Simulation summary

According to PBE0-D3(BJ)//ωB97X-D3(BJ), the dissociative attachment process e + MoF2(NH2) → F⁻ + MoF(NH2) in the gas phase (remark: not checked against measurements) has an Eth (thermochemical, 0 K) of 2.17 eV. According to HSE06, B on Si's site next to B on Si's site in beta-Si3N4 [P63/m] (charge -1, spin 1/2, about Cs symmetry) has a total boron spin population of -0.02 electrons, a total nitrogen spin population of 1.02 electrons and a total silicon spin population of 0.01 electrons.